Computed values

At the HISS level, ordered Bi$_2$S$_{0.5}$Se$_{0.5}$Te$_2$ (Pm) shows a theoretical smallest direct gap of 1.325 eV.
At the DFT-HSE06 level, ordered Zn$_{0.5}$Cd$_{0.5}$Te (P3m1) shows a theoretical smallest direct gap of 0.305 eV.